Calculated properties

an O vacancy near the interface of monoclinic HfO2(001) on amorphous SiO2, 0.7 Å into the monoclinic HfO2 from interface 1 by HSE06 hybrid DFT (remark: one site in one model; shallow levels aren't counted; the defect moves or rebonds away from this site; its rebonding leaves an atom further out short of a bond) -> q_stable (EF at CBM of m-HfO2) -2 e